Calculated properties

At the PET-OMat-S+D3(BJ) (machine-learned potential) level, SbSeS (Cm) shows a K<sub>0</sub> of 32 GPa. According to DFT-r2SCAN, RhPtNiGa (F-43m) has an electronic density of states near the Fermi level (within about 0.2 eV) of 0.981 states/eV per atom, a Fermi-surface average of v<sub>F</sub> of 2.089 10⁵ m/s, a spin polarization near the Fermi level of -82.29 % and a largest single-site spin moment (m<sub>max</sub>) of 0.829 μ_B. At the vdW-DF3-opt2 level, the (010) facet of InBiTe (Pnma) (8.9 Å thick film) shows an electron affinity (EA) of 4.42 eV. At the SevenNet-0 (machine-learned potential) level, the (0001) facet of trigonal bismuth trifluoride (3.6 Å thick film) shows a surface formation energy of 0.30 J/m2. According to r2SCAN+D3(BJ), TiNbS<sub>4</sub> (P2/m) has a calculated electronic band gap of 0.00 eV. At the MACE-MPA-0 (machine-learned potential) level, LiCd<sub>2</sub>GaSe<sub>4</sub> (I-42m) shows a K<sub>0</sub> of 36 GPa. According to DFT-HSE06, the (010) facet of Pb<sub>3</sub>Zn<sub>2</sub>S<sub>5</sub> (C2/m) (6.1 Å thick film) has an electron affinity (EA) of 3.99 eV. At the vdW-DF2 level, a neutral F vacancy defect (Vac<sub>F</sub>) in YGaF<sub>6</sub> (Fm-3m) (periodic cell with 32 atoms) shows a calculated largest gap near E<sub>F</sub> of 3.947 eV and a calculated energy gap between occupied and unoccupied states of 0.227 eV. At the DFT-HSE06 level, a neutral Ir vacancy defect (Vac<sub>Ir</sub>) (site 2 of 3) in TaIr<sub>5</sub> (Cmmm) (periodic cell with 36 atoms) shows an electronic density of states near the Fermi level (within about 0.4 eV) of 0.500 states/eV per atom. According to DFT-HSE06, MnFeAu<sub>4</sub>Ag<sub>12</sub> (P-1) has an electronic density of states near the Fermi level (within about 0.4 eV) of 0.248 states/eV per atom, a spin polarization near the Fermi level of -9.26 % and a largest single-site spin moment (m<sub>max</sub>) of 4.552 μ_B. At the SOGGA level, a neutral Fr self-interstitial (Fr<sub>i</sub>) in Fr<sub>2</sub>HCl (R-3m) (supercell size: 28 atoms, reference: pure elements) (remark: doubtful: it includes the strain energy of another functional's geometry) shows a ΔE<sub>f</sub> of 1.76 eV. According to DFT-r2SCAN, S replacing O (S<sub>O</sub>) (site 1 of 2) in Ni<sub>2</sub>InTaO<sub>6</sub> (R3) (1-in-24 replacement) has a M<sub>tot</sub> per cell of 0.000 μ_B and a largest single-site spin moment (m<sub>max</sub>) of 1.644 μ_B. According to DFT-r2SCAN, Sc<sub>4</sub>Hf<sub>3</sub>ZrN<sub>8</sub> (R-3m) has an electronic density of states near the Fermi level (within about 0.4 eV) of 0.223 states/eV per atom. According to SevenNet-0 (machine-learned potential), Ga substituting for Al (5-fold site) in Ca2Pt4Al3Si (P-4m2) (1 in 12) has a substitutional energy of 0.34 eV. According to DFT-HSE06, Pb substituting for Zn in stannite Cu2ZnGeSe4 (I-42m) (1 in 4) has a calculated energy gap between occupied and unoccupied states of 0.157 eV. At the DFT-r2SCAN level, a neutral Zn vacancy defect (Vac<sub>Zn</sub>) (site 5 of 5) in CdZn<sub>5</sub>Te<sub>6</sub> (P3m1) (periodic cell with 36 atoms) (remark: doubtful) shows a calculated largest gap near E<sub>F</sub> of 1.350 eV.